Formula  Symmetry  System  Method  Remark  Result
C16 Zr$_{2}$Ni  I4/mcm, tetragonal  uniaxially strained by -4.5% along [100]  EAM (force field)  -  strain energy 5.520 meV per atom; uniaxial stress (tension positive) -2.383 GPa
rhombohedral perovskite CsGeI$_{3}$  -  +1% biaxial strain in (11-20), no Poisson relaxation  MACE-MPA-0 (machine-learned potential)  -  strain energy 0.707 meV per atom; mean in-plane normal stress in the tension-positive convention 0.236 GPa
Si5GeN8  Pm  +3% biaxial strain in the (001) plane, other dimensions held  PBE  doubtful  strain energy 30.47 meV per atom
CdZnSeTe  R3m, rhombohedral  +1.5% strain along the [1-100] axis, no transverse cell relaxation  Stillinger-Weber (force field)  -  strain energy 1.714 meV per atom; uniaxial stress (tension positive) 1.290 GPa